{"compound": "hexagonal AlGaSc", "space_group": "P6_3/mmc", "method": "r²SCAN", "reflectance (450 nm) [%]": 52, "reflectance (550 nm) [%]": 49, "reflectance (633 nm) [%]": 55, "reflectance (650 nm) [%]": 56}
{"compound": "orthorhombic Br6Cs2NpTl", "space_group": "Pmmn", "method": "r²SCAN+U", "net magnetic moment [μB per atom]": 0.4}
{"compound": "tetragonal BiLa2Rh4Sn3", "space_group": "P-4m2", "method": "r²SCAN", "interband ε2 (0.5 eV)": 66, "interband ε2 (0.75 eV)": 45, "interband ε2 (1 eV)": 38, "interband ε2 (1.25 eV)": 24, "interband ε2 (1.5 eV)": 18, "interband ε2 (2 eV)": 13}
{"compound": "cubic CCo3In", "space_group": "Pm-3m", "method": "r²SCAN", "site moments (Co) [μB]": 1.04, "site moments (In) [μB]": -0.04}